First-principles data

Ti2DyLaO5S2 (I4mm, #107); r2SCANh; E_f -3.23 eV atom⁻¹